DFT results

* C28H16Cu2FeN12 in P-1: r2SCAN+rVV10 shifted to the HSE06 gap refractive index at 589 nm in a direction 24° from the b axis 1.76, refractive index at 589 nm in a direction 10° from the a axis 2.00, 589 nm refractive index for polarization 37° off the c-axis 2.17
* Bi2Sn2Te2S3 in P-3m1: r2SCAN+rVV10 shifted to the HSE06 gap refractive index for 589 nm light polarised normal to the c axis 6.06, index of refraction along c at a wavelength of 589 nm 5.61
* C4H2KN5O6 in P21/c: r2SCAN+rVV10 shifted to the HSE06 gap index of refraction along b at a wavelength of 589 nm 1.85, 589 nm refractive index for polarization 38° off the c-axis 2.03, refractive index at 589 nm in a direction 45° from the a axis 2.21
* TlMnSbI6 in P312: r2SCAN+U+rVV10 shifted to the HSE06 gap refractive index for 589 nm light polarised normal to the c axis 2.78, index of refraction along c at a wavelength of 589 nm 2.71
* PbCdMnCl6 in P-31c: r2SCAN+U+rVV10 shifted to the HSE06 gap refractive index for 589 nm light polarised normal to the c axis 1.98, index of refraction along c at a wavelength of 589 nm 1.97
* CsNiRuCl6 in P312: r2SCAN+U+rVV10 shifted to the HSE06 gap refractive index for 589 nm light polarised normal to the c axis 1.95, index of refraction along c at a wavelength of 589 nm 1.84
* Au2SeBr3 in P-1: r2SCAN+rVV10 shifted to the HSE06 gap 589 nm refractive index for polarization 29° off the c-axis 2.50, refractive index at 589 nm in a direction 52° from the a axis 2.45, refractive index at 589 nm in a direction 41° from the b axis 3.06
* MgVF6 in C2: r2SCAN+U shifted to the HSE06 gap refractive index at 589 nm in a direction 25° from the a axis 1.58, index of refraction along b at a wavelength of 589 nm 1.60, 589 nm refractive index for polarization 24° off the c-axis 1.62
* C12H28O4P2Se4 in P-1: r2SCAN+rVV10 shifted to the HSE06 gap refractive index at 589 nm in a direction 49° from the b axis 1.67, principal refractive index at 589 nm (axis close to the bc-plane normal) 1.72, 589 nm refractive index for polarization 41° off the c-axis 2.14
* C2H7ClN4S in P21/c: r2SCAN+rVV10 shifted to the HSE06 gap index of refraction along b at a wavelength of 589 nm 1.73, refractive index at 589 nm in a direction 25° from the a axis 1.87, 589 nm refractive index for polarization 24° off the c-axis 1.91
* ErWO4Br in P-1: r2SCAN shifted to the HSE06 gap refractive index at 589 nm in a direction 15° from the b axis 1.94, refractive index at 589 nm in a direction 20° from the a axis 2.01, refractive index along c* at a wavelength of 589 nm 2.05
* LiPtF5 in C2/c: r2SCAN shifted to the HSE06 gap refractive index along a* (λ = 589 nm) 1.66, index of refraction along b at a wavelength of 589 nm 1.67, index of refraction along c at a wavelength of 589 nm 1.83
* RbK2PdF6 in P21/c: r2SCAN shifted to the HSE06 gap 589 nm refractive index for polarization 56° off the c-axis 1.51, refractive index at 589 nm in a direction 25° from the a axis 1.53, index of refraction along b at a wavelength of 589 nm 1.54
* AgScCr2O8·2H2O in P-1: r2SCAN shifted to the HSE06 gap 589 nm refractive index for polarization 34° off the c-axis 2.17, principal refractive index at 589 nm (axis close to the bc-plane normal) 2.21, refractive index at 589 nm in a direction 13° from the b axis 2.29
* CaAg(SeO3)2 in C2/c: r2SCAN shifted to the HSE06 gap refractive index at 589 nm in a direction 19° from the a axis 1.82, 589 nm refractive index for polarization 21° off the c-axis 2.15, index of refraction along b at a wavelength of 589 nm 2.83
* Ba3Sc2O5F2 in I4/mmm: r2SCAN shifted to the HSE06 gap refractive index for 589 nm light polarised normal to the c axis 1.91, index of refraction along c at a wavelength of 589 nm 1.89
* Tl2MnBr4Cl2 in I4/mmm: r2SCAN+U+rVV10 shifted to the HSE06 gap refractive index for 589 nm light polarised normal to the c axis 3.39, index of refraction along c at a wavelength of 589 nm 2.70
* CaY2PtO6 in P21/c: r2SCAN shifted to the HSE06 gap refractive index along c* at a wavelength of 589 nm 2.12, index of refraction along a at a wavelength of 589 nm 2.15, index of refraction along b at a wavelength of 589 nm 2.17
* NbVMoO6 in C2/c: r2SCAN+U shifted to the HSE06 gap index of refraction along b at a wavelength of 589 nm 2.70, refractive index at 589 nm in a direction 32° from the a axis 2.85, 589 nm refractive index for polarization 33° off the c-axis 3.39
* KBrF2 in R-3m: r2SCAN shifted to the HSE06 gap refractive index for 589 nm light polarised normal to the c axis 1.41, index of refraction along c at a wavelength of 589 nm 1.78
* RbCuGa2Br8 in P-3: r2SCAN+rVV10 shifted to the HSE06 gap refractive index for 589 nm light polarised normal to the c axis 1.97, index of refraction along c at a wavelength of 589 nm 1.94
* CaPtO3 in Pnma: r2SCAN shifted to the HSE06 gap index of refraction along a at a wavelength of 589 nm 3.25, index of refraction along b at a wavelength of 589 nm 3.03, index of refraction along c at a wavelength of 589 nm 3.14
* SnB12H12 in C2/c: r2SCAN shifted to the HSE06 gap refractive index along c* at a wavelength of 589 nm 2.01, index of refraction along b at a wavelength of 589 nm 2.03, index of refraction along a at a wavelength of 589 nm 2.08
* YMgScS4 in Imma: r2SCAN shifted to the HSE06 gap index of refraction along a at a wavelength of 589 nm 2.46, index of refraction along b at a wavelength of 589 nm 2.43, index of refraction along c at a wavelength of 589 nm 2.44